DFT-r2SCAN run on TaNS [P21/c] finished: mean distance d_avg of the 3 nearest atoms from the S site = 2.524 Å
PBE+D3(BJ) run on TaBiS₄ [P2/m] finished: mean distance d_avg of the 3 nearest atoms from the S site = 2.613 Å